DFT results

- YZr₃C₂S₂ in P3m1, (112̄0) face, t_film = 5.2 Å: DFT (r2SCAN) density of states within about 0.2 eV of the Fermi level 0.543 states/eV per atom
- PtS₂Cl₂ in C2/m, two-dimensional structure, 2-layer-thick film: r2SCAN+rVV10 electron affinity 6.18 eV
- Hf₃Rh₂CuGaAl₂ in Cm, neutral V_{Rh} defect, 27-atom supercell, elemental reference states: hybrid DFT (HSE06) (remark: doubtful: it includes the strain energy of another functional's geometry) formation energy 3.13 eV
- V₂Rh₃ in Immm, (001) face, t_film = 6.9 Å: r2SCAN+SOC surface energy 2.31 J/m²
- Hf₃Zr₂S₉Se in P3m1, Cl_{S} defect (site 7 of 9), 1 in every 27 substituted: rVV10 substitution energy -0.06 eV
- ordered Cd₀.₅Zn₀.₅S in Pmc2₁, (110) face, t_film = 3.4 Å: DFT-PBEsol calculated smallest direct gap 2.318 eV
- ordered GaSe₀.₇₅S₀.₂₅ in C2/m, two-dimensional structure, number of layers: 1: DFT (LDA) mean electron effective mass 0.18 electron masses
- CuIn4AlO8 in F-43m, neutral O vacancy (next to 1 Cu and 3 In), 28-atom cell: r2SCAN+D3(BJ)-ATM density of states within about 0.4 eV of the Fermi level 0.263 states/eV per atom, net spin moment of the cell 0.000 μB, largest spin moment on one atom 0.000 μB